Calculated properties

When a free-standing (111) film of 5 cation layers cut from polar orthorhombic (Pca21) HfO2 (polar axis c, with 3 HCl taken up on each face per 45 Å² cell) is calculated with r²SCAN+rVV10 (remark: not checked against measurements), the mean bond length of Cl bound to 1 cation (at the polarization's negative face) is 2.49 Å, the mean Bader charge of Cl bound to 1 cation (at the polarization's negative face) is -0.67 e, the average metal–chlorine bond distance for Cl bonded to 2 cations at the negatively poled surface is 2.58 Å, the mean QTAIM charge of Cl coordinated by 2 cations at the negative-polarization surface is -0.66 e, the average metal–oxygen bond distance for O bonded to 3 cations at the negatively poled surface is 2.09 Å and the mean QTAIM charge of O coordinated by 3 cations at the negative-polarization surface is -1.30 e.
When a Zn atom (neighbours O at 1.91, 1.91 and 2.08 Å; H at 1.68 Å; nearest metal Ga at 3.12 Å; 1.68 Å from the defect) at interstitial H (charge -1; as H on metal; nearest metals Zn at 1.7 Å, In at 1.9 Å, In at 3.4 Å, Zn at 3.5 Å and Ga at 3.5 Å) in InGaZnO4 (amorphous, low density, 4.75 g/cm³) is calculated with r²SCAN ΔSCF (remark: not checked against measurements; a learned potential made the glass; usually not the lowest form at this charge; includes a lasting rearrangement of the glass; without the cell's charged background, about 0.2 eV higher per unit of positive charge), the ΔBE(Zn 2p) relative to the Zn mean in the defect-free film is -0.62 eV.
When the reaction MoO2Cl2 → MoOCl2* + O* at a full inhibitor layer of CF3COOH (bound by CF3COOH → C2OF3* + O* + ½ H2; 3.9 per nm²) on bare Mo(110) surface (1.54 nm² supercell) is calculated with optB88-vdW//r²SCAN+rVV10 (remark: not checked against measurements; its electronic state is in doubt), the E_TS relative to the separated reactants is -1.30 eV, the reaction barrier from the adsorbed state is 0.31 eV and the transition-state destabilization by the inhibitor (positive if raised), inhibited minus uninhibited surface at their respective best sites is 3.33 eV.
When the recoil ejection of Cl from the surface of H/Si(111) (initially one H atop each surface Si) with 2.6 × 10¹⁴ cm⁻² of added HCl (T = 0 K, cell area A = 1.15 nm², outward recoil ⊥ surface, outermost Cl bound to 1 surface Si) is calculated with r²SCAN molecular dynamics (remark: not checked against measurements), the kinetic energy left in the outward centre-of-mass motion of Cl3Si once free of the surface, estimated for a recoil of 3.997 eV is 0.05 eV, the kinetic energy left in the outward centre-of-mass motion of Cl3Si once free of the surface, estimated for a recoil of 4.892 eV is 0.52 eV, the kinetic energy left in the outward centre-of-mass motion of Cl3Si once free of the surface, estimated for a recoil of 6.16 eV is 0.64 eV and the kinetic energy left in the outward centre-of-mass motion of Cl3Si once free of the surface, estimated for a recoil of 6.499 eV is 0.55 eV.
When the reaction Zr-O + NH3 → Zr-NH2 + H-O of one molecule with one Zr-O bond in amorphous phase of ZrO2 (breaking one 2.02 Å bond, chosen for its low saddle-point energy, between an attacked Zr with 6 O ligands and a leaving O linking 3 Zr at 130° and 132° to the bond) is calculated with PBE0-D3(BJ) on r²SCAN+rVV10 geometries (remark: the same calculation in r2SCAN+rVV10 missed its lab check on reaction energies; a learned potential made the glass; other bonds change too; the search is unsure in glasses with a metal; the attacked bond doesn't fully break), the energy change on reaction, starting from the free gas and the gas-free glass (negative when favoured) is 0.33 eV.
We ran HSE06 hybrid DFT on arsenic on the silicon site next to a fluorine interstitial in α-quartz O2Si in P3221 (charge +1, spin 1/2, about C1 symmetry, nucleus: Si with 4 O at 1.59 to 1.65 Å, 2.88 Å from the atom with the most spin) and found that its Voronoi spin population of the atom is 0.001 electrons, its PAW-sphere s spin population of the atom is -0.001 electrons, its spin-up minus spin-down p occupation in the atom's PAW sphere is -0.002 electrons and its d contribution to the site's PAW-sphere spin magnetisation is 0.002 electrons.
When near-interfacial O_i defect in a SiO2/Si3N4 stack (amorphous Si3N4 layer, 2.4 Å away from interface 1, bonded to 2 silicon atom(s) when the charge is 0 and 2 when it is -2) is calculated with HSE06 hybrid DFT (remark: one site in one model; a metastable level; this method missed its lab check; includes rebonding), the vertical transition level relative to the a-Si3N4 valence band maximum, q = -1 → -2 is 3.73 eV, the Franck-Condon shift in the final state of the -1 → -2 charge transition is 2.25 eV and the offset ΔQ of the potential energy minima in the configuration coordinate diagram, -1/-2 is 6.0 amu^½ Å.
When Magnéli phase O9Ti5 is calculated with rev-vdW-DF2 (remark: not checked against measurements; open d shells are described poorly without a U), the formation energy per atom is -3.17 eV/atom. As measured, it has a formation enthalpy of -4319.5 kJ/mol, or -3.1978 eV/atom (298 K).
When a surface Ta atom (bonded to 4 N, and to N of the adsorbate; 0.6 Å below the adsorbate-free surface's top heavy atom) beside reacted trisilylamine (split into SiH2 (on N and Ta), 3 × H (on Ta) and H4NSi2 (on N and Ta)) on bare cubic TaN(100), distorted (coverage 0.65 per nm²) is calculated with RPBE ΔSCF on r²SCAN+rVV10 geometries (remark: its lab check passed, but had no case like this; the thin slab distorts; the surface is metastable, as it has a lower form; the slab is probably too thin, so it may be 0.4 eV off; other products may be lower), the E_B(Ta 4f7/2) − E_B(substrate Ta 4f7/2) is -0.44 eV.
We ran ωB97X-D3(BJ) on gaseous GaCl(NH2)2⁺ (doublet, cation of: diamidochlorogallium) and found that its R_Ga–Cl is 2.070 Å, its distance from the Ga centre to the nearest ligand N atom is 1.766 Å, its longest center-to-ligand Ga–N distance is 2.013 Å, its smallest ∠(Cl–Ga–N) is 107 deg, its ∠(Cl–Ga–N)_max is 143 deg and its angle N-Ga-N is 110 deg.
We ran DFT (PBEsol) on a rutile cell of 8 TiO2 formula units in which 1 La and 1 P occupy Ti sites (lowest-energy configuration found, relaxed to zero stress, space group P1, ideal rutile axes with a ≤ b, single domain at 0 K and constant strain) (remark: the same calculation in r2SCAN+rVV10 missed its lab check; the rutile cell is partly reconstructed; undoped rutile TiO2 comes out much too soft) and found that its ⟨ε_s⟩ is 24.9, its static relative permittivity along the a axis is 23.1, its b-axis static k value is 24.2 and its static permittivity parallel to the c axis is 27.3.
When a C atom (bonded to 3 H and Al; one of 3 alike) of intact adsorbed AlMe3 on β-Si3N4 (0001) with surface densities of 6.0 nm⁻² for NH2 and 6.0 nm⁻² for NH (coverage = 0.67/nm2) is calculated with PBEsol ΔSCF on r²SCAN+rVV10 geometries (remark: its lab check passed, but had no case like this), the C 1s XPS peak position on a binding-energy scale zeroed at the adsorbate-free surface's vacuum level and calibrated with one measured line is 287.00 eV.
When the aqueous cleavage of the Si-Si bond of Si(SiH3)(OH)2-SiH3 (a cluster model of silicon) by two HF (3 further explicit waters, etchant at 1 mol/L, its parts already together, associative path) is calculated with LC-ωPBE-D3(BJ)/SMD//B3LYP-D4 (remark: this method missed its lab check), the Gibbs free energy barrier at 25 °C (largest rise from the reactants or any preceding minimum) is 94.7 kJ/mol and the log10(k_Eyring/s⁻¹) per bond at 25 °C with 1 mol/L pre-associated etchant is -3.8.
When aluminum on the zirconium site next to silicon on the hafnium site in HfO4Zr in Pc (polar orthorhombic phase, Hf and Zr in alternate (001) planes, charge -1, atom: Al with 6 O at 1.90 to 2.10 Å, part of the defect) is calculated with r²SCAN ΔSCF (remark: such values missed their lab check, which had only other elements), the Al 2p BE shift referenced to the aluminum-on-hafnium defect with charge -1 is -0.17 eV, the initial-state term of ΔE_B(Al 2p) (reference: Al on the Hf site, defect charge -1) is -0.20 eV and the core-hole screening contribution to the Al 2p binding-energy shift with respect to substitutional Al_Hf with charge -1 is 0.03 eV.
We ran RPBE ΔSCF on r²SCAN+rVV10 geometries on a surface Ru atom (bonded to 2 H and 9 Ru, and to N of the adsorbate; 0.1 Å above the adsorbate-free surface's top heavy atom; one of 3 alike) beside reacted atomic N (turned into NH (with H from the slab, on Ru)) on Ru(0001), with a full layer of H in fcc hollows (coverage 0.99 per nm²) (remark: other products may be lower) and found that its E_B(Ru 3d5/2) (E_F = 0, calibrated to one experimental line) is 280.06 eV and its E_B(Ru 3d5/2) − E_B(substrate Ru 3d5/2) is 0.06 eV.
When the reaction Co(EtCp)2(g) + 4 SiH3Cl(g) → CoSi2(s) + 2 cyclo[C(CHCH3)CHCHCHCH](g) + 2 SiCl2(g) + 7 H2(g) is calculated with ωB97M-V with measured sublimation enthalpies and rev-vdW-DF2's formation energy of the solid (remark: this method missed its lab check), the ΔH_rxn(298 K) is 2.66 eV.